{"compound": "rhombohedral MoZn3O6", "space_group": "R3", "method": "r2SCAN+D3(BJ)-ATM", "static relative permittivity": 26.7}
{"compound": "cubic BiNaRbKF6", "space_group": "F-43m", "method": "N12-SX", "cell volume per atom [Å^3/atom]": 18.1}
{"compound": "ZrPtGa2", "space_group": "Cmcm", "method": "GGA-PBEsol", "E_form [eV/atom]": -0.83}
{"compound": "Al3NbO7", "space_group": "Cmcm", "method": "r²SCAN", "crystal density [g/cc]": 3.479, "average nearest-neighbor distance ⟨d_NN⟩ [angstrom]": 1.791, "a-axis length [angstrom]": 13.19, "unit cell dimension b [angstrom]": 5.646, "unit-cell parameter c [angstrom]": 7.327, "mean first-shell distance at the Al site [angstrom]": 2.281}